Calculated properties

Task: estimate the r2SCAN result for Sc4CPS2 (P2/m).
Answer: average volume of scandium atoms by Bader partitioning 10.2 Å3, average volume of carbon atoms by Bader partitioning 19.4 Å3, average volume of phosphorus atoms by Bader partitioning 25.0 Å3 and average volume of sulfur atoms by Bader partitioning 24.7 Å3